Calculated properties

Calculations on the C vacancy at the C-core 30° Shockley partial in SiC (F4̄3m) (Burgers vector 1/6⟨112⟩, line along ⟨110⟩, glide plane (111), core structure: glide set, with its core atoms paired along the line, one defect per 12.3 Å of line) with DFT-r2SCAN (remark: not checked against measurements) yield a core-site defect level (+1/0) above bulk E_v of 0.91 eV, a bulk defect level (+2/+1) above E_v of 1.31 eV and a bulk defect level (+1/0) above E_v of 1.53 eV.

With HSE06 on r2SCAN geometries, we obtain for substitutional Ti on the Al site at a mixed-type threading dislocation with b = a + c in AlN (P6₃mc) (1/3⟨11-23⟩ dislocation on (11̄00), line parallel to [0001], energetically preferred core among those found, defect–defect distance along the line 10.0 Å) (remark: not checked against measurements) a bulk defect level (0/-1) above E_v of 4.93 eV.

With HSE06 on r2SCAN geometries, we obtain for Fe_Al at the Al core of the 90° Shockley partial dislocation in AlAs (F4̄3m) (Burgers vector 1/6⟨112⟩, line along ⟨110⟩, glide plane (111), core structure: glide set, with the double-period reconstruction, one defect per 16.1 Å of line) (remark: not checked against measurements; includes the potential of a charged line, which depends on the cell) a core-site defect level (+1/0) above bulk E_v of 1.32 eV and a core-site defect level (0/-1) above bulk E_v of 1.46 eV.

Calculations on Ca_i at the Lomer dislocation in Si (Fd3̄m) (Burgers vector 1/2⟨110⟩, line along ⟨110⟩, glide plane (001), core structure: 5/7 ring, one defect per 15.4 Å of line) with DFT-r2SCAN (remark: not checked against measurements; the crystal between the cell's cores is strongly sheared) yield a core-site defect level (+2/0) above bulk E_v of 0.45 eV and a bulk defect level (+2/+1) above E_v of 0.57 eV.

Calculations on Ga_P at the P core of the 30° Shockley partial dislocation in InP (F4̄3m) (Burgers vector 1/6⟨112⟩, line along ⟨110⟩, glide plane (111), core structure: glide set, with its core atoms paired along the line, one defect per 16.7 Å of line) with DFT-r2SCAN (remark: not checked against measurements) yield a core-site defect level (0/-1) above bulk E_v of 0.60 eV, a core-site defect level (-1/-2) above bulk E_v of 0.91 eV, a bulk defect level (+1/0) above E_v of 0.26 eV, a bulk defect level (0/-1) above E_v of 0.54 eV and a bulk defect level (-1/-2) above E_v of 0.87 eV.

With DFT-r2SCAN, we obtain for the O vacancy at the threading edge (a-type) dislocation in ZnO (P63mc) (Burgers vector 1/3⟨11-20⟩, line along [0001], glide plane (1-100), core structure: 8 ring, one defect per 10.4 Å of line) (remark: not checked against measurements) a core-site defect level (+2/0) above bulk E_v of 0.98 eV and a bulk defect level (+2/0) above E_v of 0.70 eV.

Calculations on Fe_B at the B core of the 90° Shockley partial dislocation in BAs (F4̄3m) (Burgers vector 1/6⟨112⟩, line along ⟨110⟩, glide plane (111), core structure: glide set, with the double-period reconstruction, one defect per 13.5 Å of line) with DFT-r2SCAN (remark: not checked against measurements) yield a core-site defect level (+1/0) above bulk E_v of 0.33 eV, a bulk defect level (+1/0) above E_v of 0.34 eV, a bulk defect level (0/-1) above E_v of 0.47 eV and a bulk defect level (-1/-2) above E_v of 1.37 eV.